Simulation summary

rhombohedral PdCa2Se (R-3m); DFT (r2SCAN); atomic volume 25.8 Å^3/atom
rhombohedral NbLaSr2O6 (R-3); DFT (LDA); calculated Eg (direct) 3.495 eV
monoclinic SnInAg10 (C2/m); hybrid DFT (HSE06); DOS near EF (about ±0.4 eV) 0.228 states/eV per atom
trigonal AlAgSe2 (P3m1), -1.5% (0001) biaxial strain; DFT (r2SCAN); relative change in the (0001) interplanar spacing 0.814 %